Computed values

crystal; symmetry; case; functional; remark; result
the gas-phase insertion SiCl4 + SiF2 → SiCl3SiClF2; -; -; ωB97X-D3(BJ); -; "reaction entropy at 298 K and 1 bar -148.4 J/(mol K); zero-point contribution to the reaction enthalpy 7.2 kJ/mol"
bixbyite In2O3; Ia-3; Ca on In's site, charge +1, spin 1, on the In site with 6 O at a mean 2.18 Å, about Ci symmetry, nucleus: In with 6 O at 2.12 to 2.32 Å, 4.81 Å from the atom with the most spin, mean of 2 alike; r2SCAN on HSE06 geometries; "a lower, rearranged state exists; the isotropic part lacks core polarization"; "isotropic ¹¹⁵In hyperfine coupling a -41.5 MHz; axial ¹¹⁵In hyperfine coupling b (A∥ = a + 2b) 0.95 MHz"
gaseous TaI3⁻; -; quartet, anion of: tantalum triiodide; r2SCAN-D4//ωB97X-D3(BJ); the doublet is spin-contaminated, so the true gap may differ much; electronic energy of the doublet relative to the quartet 0.40 eV
clean Si(001)-2×1; -; "reaction Ge2H6(g) → GeH3* + GeH3* (dissociative adsorption; the two halves go to facing atoms of two dimer rows) at whichever two nearby dimer atoms give the lowest path (bare Si and bare Si), 2.36 nm² cell"; transition-state theory on rev-vdW-DF2//r2SCAN+rVV10; "r2SCAN+rVV10 missed its lab check on barriers; a state with two lone dangling bonds may have a lower, spin-polarized form"; "log10 of the rate constant of crossing the barrier in s⁻¹ (from the adsorbed state, 800 °C) 9.8; log10 of the rate constant of crossing the barrier in s⁻¹ (from the adsorbed state, 1000 °C) 10.3"
monoclinic HfO2; -; Hf-site Ni, charge +1, spin 1/2, about C1 symmetry, nucleus: Hf with 7 O at 2.04 to 2.37 Å, 2.37 Å from the atom with the most spin; PBEsol on HSE06 geometries; "a lower, rearranged state exists; the ground state is unsure"; net spin on the atom (in its Voronoi cell) -0.008 electrons
gas-phase reaction TiCl3(OMe) → TiCl2(OMe) + Cl; -; -; a collision-limit estimate on CCSD(T)//PBE0-D3(BJ); not checked against measurements; "log10 of an upper bound on the high-pressure rate constant in s⁻¹ (200 °C) -24.7; log10 of an upper bound on the high-pressure rate constant in s⁻¹ (300 °C) -17.2; log10 of an upper bound on the high-pressure rate constant in s⁻¹ (400 °C) -12.0"
Ag monomer at a step with a close-packed edge row on Ag(100); -; -; transition-state theory on r2SCAN+rVV10; "this method missed its lab check on barriers; the prefactor is assumed, and may be tenfold off"; "rate per path of descending the step by exchange (25 °C) 6000 s⁻¹; rate per path of descending the step by exchange (100 °C) 320000 s⁻¹; rate per path of descending the step by exchange (250 °C) 3e+07 s⁻¹; rate per path of descending the step by exchange (400 °C) 3.7e+08 s⁻¹"
the gas-phase dissociative ionization e⁻ + CF3CHFCHF2 → CHF2CHF⁺ + CF3 + 2 e⁻; -; parent molecule: 1,1,1,2,3,3-hexafluoropropane; ωB97M-V//ωB97X-D3(BJ); -; thermochemical threshold energy at 0 K 13.24 eV